Q: What does PBEsol+U give for Cd1 N3 Ta1 Zn1 in C2/m (remark: doubtful: it includes the strain energy of another functional's geometry)?
A: The energy of mixing from Cd2TaN3 and Zn2TaN3 in the C2/m structure is 18.25 meV/atom.